First-principles data

Within one-shot HSE06 on r2SCAN+rVV10 orbitals and geometries, a free-standing (100) film of 3 cation layers cut from rutile (P42/mnm) TiO2 (bare) (remark: not checked against measurements; these methods wrongly put other TiO2 phases below rutile) is found to have a ΔE vs. bulk rutile (P42/mnm) of 494.2 meV per cation.